DFT results

When a neutral Al vacancy (14-fold site) in V2Al3 (C2/m) (30-atom cell, V-rich) is calculated with HSE (remark: doubtful: it includes the strain energy of another functional's geometry), the formation energy is 2.50 eV.

We ran GGA-PBEsol on neutral Au(La) (next to 2 Au and 4 Pt) in La₄Pt₃Au (Pm3̄m, No. 221) (pure-element reservoirs, 32-atom supercell) (remark: doubtful) and found that its formation energy is 2.39 eV.

We ran rev-vdW-DF2 on neutral Vac(Ga) (site 2 of 4) in Ga₄N₃P (R3m, No. 160) (pure-element reservoirs, 32-atom supercell) (remark: doubtful: it includes the strain energy of another functional's geometry) and found that its formation energy is 4.52 eV.

When neutral Brᵢ in Ba₂CN₂Br₂ (C2/m, No. 12) (pure-element reservoirs, 28-atom supercell) is calculated with r²SCAN+rVV10, the formation energy is 0.01 eV.

When neutral S(Pb) (site 3 of 4) in Pb₄Sn₃S₇ (Imm2, No. 44) (pure-element reservoirs, 28-atom supercell) is calculated with r²SCAN, the formation energy is 2.86 eV.

When a neutral Zr vacancy (site 2 of 3) in Zr5S8 (C2/m) (26-atom cell, Zr-rich) is calculated with GGA-PBEsol, the formation energy is 4.33 eV.

We ran GGA-PBEsol on neutral Moᵢ in VMo₂CrO₆ (R3, No. 146) (pure-element reservoirs, 40-atom supercell) and found that its formation energy is 2.21 eV.

When neutral Vac(S) (site 3 of 4) in Pt₄S₄Se₃Te (Pm, No. 6) (pure-element reservoirs, 24-atom supercell) is calculated with rVV10, the formation energy is 1.87 eV.

We ran PET-OMAD-S (machine-learned potential) on a neutral Si vacancy in BaGa3Si (I4mm) (45-atom cell, from the pure elements) and found that its formation energy is 0.90 eV.

When neutral Vac(Mo) (site 2 of 8) in WMo₉Ge₄Si₂ (P1, No. 1) (pure-element reservoirs, 32-atom supercell) is calculated with HSE (remark: doubtful: it includes the strain energy of another functional's geometry), the formation energy is 1.32 eV.

We ran r²SCAN on neutral Vac(Ta) (next to 2 Al, 6 Ta and 6 W) in Ta₆W₅Al (C2/m, No. 12) (pure-element reservoirs, 24-atom supercell) and found that its formation energy is 4.23 eV.

We ran HSE on a neutral Pd-on-Fe antisite in FePd7 (Fm-3m) (32-atom cell, Fe-rich) (remark: doubtful: it includes the strain energy of another functional's geometry) and found that its formation energy is 0.96 eV.

We ran LDA on neutral Vac(Ni) in IrNiGe₂Si₂ (R3̄m, No. 166) (pure-element reservoirs, 24-atom supercell) (remark: doubtful: it includes the strain energy of another functional's geometry) and found that its formation energy is 1.98 eV.

When neutral Vac(S) (site 2 of 9) in a sheet of HfSn₄S₉Se (pure-element reservoirs, 30-atom supercell) is calculated with GGA-PBEsol, the formation energy is 1.60 eV.

When neutral Vac(Ba) (next to 2 Ag and 10 Zn) in Ba₂AgZn₃ (Fmmm, No. 69) (pure-element reservoirs, 24-atom supercell) is calculated with PET-OMat-S (machine-learned potential), the formation energy is 2.04 eV.

We ran GGA-PBEsol on neutral Vac(Bi) (next to 1 As and 6 S) in Bi₃AsS₃ (P2₁/m, No. 11) (pure-element reservoirs, 28-atom supercell) and found that its formation energy is 3.93 eV.

When neutral Vac(In) (next to 4 Ag and 4 In) in Sr₃Ag₈In₃ (C2/m, No. 12) (pure-element reservoirs, 28-atom supercell) is calculated with PET-MAD-S 1.6 (machine-learned potential), the formation energy is 1.12 eV.

When neutral Vac(N) (site 2 of 2) in NaAgN₂O₄ (Fdd2, No. 43) (pure-element reservoirs, 32-atom supercell) is calculated with r²SCAN, the formation energy is 1.28 eV.

We ran LAK on neutral Oᵢ in Pt₃Pd₃GeSi₂ (P3, No. 143) (pure-element reservoirs, 27-atom supercell) (remark: doubtful: it includes the strain energy of another functional's geometry) and found that its formation energy is 0.37 eV.

We ran r²SCAN on a neutral Ge interstitial in Ge2Si9C (Cm) (36-atom cell, from the pure elements) and found that its formation energy is 4.12 eV.

We ran HSE on a neutral Sn interstitial in Pd3NiSn6 (P21/c) (40-atom cell, from the pure elements) (remark: doubtful: it includes the strain energy of another functional's geometry) and found that its formation energy is 0.73 eV.

When neutral Vac(Si) (site 1 of 2) in Y₈Si₅As (I4̄, No. 82) (pure-element reservoirs, 28-atom supercell) is calculated with OFR2 (remark: doubtful: it includes the strain energy of another functional's geometry), the formation energy is 2.76 eV.

We ran r²SCAN on a neutral Zn interstitial in Ag6ZnGa (P4/mmm) (32-atom cell, from the pure elements) and found that its formation energy is 1.64 eV.

When neutral P(Si) in ZrCuSiP (P4/nmm, No. 129) (pure-element reservoirs, 32-atom supercell) is calculated with GGA-PBEsol, the formation energy is -0.29 eV.

We ran LDA on neutral Vac(In) (site 6 of 7) in In₇GaP₇As (Pm, No. 6) (pure-element reservoirs, 32-atom supercell) (remark: doubtful: it includes the strain energy of another functional's geometry) and found that its formation energy is 4.30 eV.

When neutral Si(Ni) in IrNiSi (P4/nmm, No. 129) (pure-element reservoirs, 24-atom supercell) is calculated with MS-B86bl (remark: doubtful: it includes the strain energy of another functional's geometry), the formation energy is 0.04 eV.

We ran GGA-PBEsol on neutral Vac(Sc) in ScHfN (P3m1, No. 156) (pure-element reservoirs, 27-atom supercell) and found that its formation energy is 3.57 eV.

When neutral Ni(Pt) (site 2 of 4) in TiPt₄Ni₃Si₈ (Pm, No. 6) (pure-element reservoirs, 32-atom supercell) is calculated with r²SCAN, the formation energy is 0.63 eV.

When a neutral Zn vacancy in Cd3ZnSTe3 (Amm2) (32-atom cell, from the pure elements) is calculated with r²SCAN+rVV10, the formation energy is 2.01 eV.

We ran AM05 on neutral Vac(Zn) (site 4 of 4) in Mg₂Zn₄S₃Se₃ (Cm, No. 8) (pure-element reservoirs, 24-atom supercell) (remark: doubtful: it includes the strain energy of another functional's geometry) and found that its formation energy is 3.51 eV.

When neutral Gaᵢ in ZnGa₆SnN₈ (Pm, No. 6) (pure-element reservoirs, 32-atom supercell) is calculated with r²SCAN, the formation energy is 6.35 eV.

We ran PET-MAD-S 1.6 (machine-learned potential) on neutral Vac(Cu) (6-fold site) in Hf₃Cu₆Ga₅ (C2/m, No. 12) (pure-element reservoirs, 28-atom supercell) and found that its formation energy is 0.94 eV.